Simulation summary

crystal; system; theory; remark; lowest-energy charge state over the entire In0.5Ga0.5As bandgap [e]
O_i in the interface region of Al2O3 on As-terminated In0.5Ga0.5As(001); 0.2 Å into the In0.5Ga0.5As from interface 1, the upper As-terminated (001) face of In0.5Ga0.5As against Al2O3, bonded to 1 Al + 1 As at charge +2, bonded to 1 Al + 1 As at charge 0; HSE06; "one site in one model; shallow levels aren't counted; includes a wider rearrangement of the stack"; 0.00